CH3CH(CH2)CH3 adsorbed on Al-terminated γ-TiAl(110) precovered with 4.4 Al(CH3) per nm², 1.37 nm² cell by rev-vdW-DF2 => work function change on adsorption 0.06 eV, highest harmonic wavenumber of the adsorbate 2999 cm-1
HCOOH on clean Ti(0001), coverage 0.84 per nm², intact by r2SCAN+rVV10 (remark: the slab's magnetism is unchecked; the slab's magnetism is probably much exaggerated; at best metastable, as a reacted form is lower in r2SCAN+rVV10) => work function change on adsorption -0.62 eV, magnitude of the adsorbate's Hirshfeld spin moment 0.16 μB
Zn(C2H5)2 on C2H5-precovered Mo(110) (3.6 C2H5/nm²), 1.12 nm² cell by rev-vdW-DF2 (remark: the layer rearranges into a higher form than its reference, and a lower one may exist; an adsorbed state may be short-lived) => work function change on adsorption 0.36 eV